Simulation summary

BaSr2Ag6 (space group P6/mmm) was studied in r²SCAN, where its per-atom electron population of the occupied Ba(5p) states equals 6.0, its barium 5p band centre (filled states only, Fermi level at zero) equals -14.06 eV, its per-atom electron population of the occupied Ag(4d) states equals 9.9 and its silver 4d band centre (filled states only, Fermi level at zero) equals -4.92 eV.

C16H19NO2S (space group P-1) was studied in r2SCAN+rVV10, where its per-atom electron population of the occupied N(2p) states equals 3.8, its N 2p-band center vs. VBM (occupied states) equals -5.16 eV, its per-atom electron population of the occupied S(3p) states equals 1.5 and its S 3p-band center vs. VBM (occupied states) equals -7.50 eV.

Hf3Cu2In3 (space group P-62m) was studied in r²SCAN, where its per-atom electron population of the occupied In(5p) states equals 2.4 and its indium 5p band centre (filled states only, Fermi level at zero) equals -3.07 eV.

Ba2Pt6ZnP (space group R-3m) was studied in r²SCAN, where its per-atom electron population of the occupied Ba(5p) states equals 6.0, its barium 5p band centre (filled states only, Fermi level at zero) equals -13.58 eV, its per-atom electron population of the occupied Pt(5d) states equals 9.1, its platinum 5d band centre (filled states only, Fermi level at zero) equals -3.18 eV, its per-atom electron population of the occupied Zn(3d) states equals 10 and its zinc 3d band centre (filled states only, Fermi level at zero) equals -7.13 eV.